a C2SO4F4(001) slab [P21/c, #14] was studied in r2SCAN+rVV10, where its surface energy equals 0.1 J/m2.
Mg3Co9Si16O39CNF9 [P1, #1] was studied in r2SCAN+U+rVV10, where its volume equals 12 Å³/atom.
AlIrRuFe [P4mm, #99] was studied in r2SCAN, where its volume equals 13 Å³/atom.
Within r2SCAN+U, NiMnO3 [Pnna] is found to have a volume of 10 Å³/atom.
InAs [P42/mnm] was studied in r2SCAN+rVV10, where its density equals 5.31 g/cm³ and its cohesive energy equals 3.14 eV/atom. Experiment gives InAs (F-43m) a cohesive energy of 130 kcal/mol. Experiment gives InAs (sphalerite, F-43m) a density of 5.66 g/cm³.
TiCu2O4 [P2/m, #10] was studied in r2SCAN, where its largest atomic moment equals 0.60 μB, its magnetisation equals 0.00 T and its lead of parallel spins over the best other order equals -55 meV per magnetic atom.
Within r2SCAN, an Ir2YBa4NaO12(0001) slab [R-3m, #166] (remark: may be polar) is found to have a surface energy of 0.9 J/m2.
HgBeSe2 [I-42d] was studied in HSE06, where its formation energy equals -0.6 eV/atom.
The (001) surface of TlPb2BiSe4 [P4/mmm] was studied in r2SCAN+rVV10, where its surface energy equals 0.4 J/m2.
Zr2SiO6 [P2/c, #13] was studied in r2SCAN, where its magnetic moment equals 0.0 μB/atom.
MgSmSr2N3 [C2/m, #12] was studied in r2SCAN (remark: 4f moments left out), where its magnetic moment equals 0.0 μB/atom.
a RuGdO4(010) slab [Pca21, #29] was studied in r2SCAN, where its surface energy equals 0.9 J/m2.